First-principles data

Crystal; Space group; Functional; Log moment slope with log volume; Hydrostatic bulk modulus [GPa]
Y8NiPd2; C2/m, monoclinic; r²SCAN; 1.36; 55.0
ZrTiCoIr; F-43m, cubic; r²SCAN; 0.94; 181
Co2PdPt9; P4/mmm; r²SCAN; 0.57; 245
Sc3CrC4; Immm, orthorhombic; r²SCAN; 0.93; 172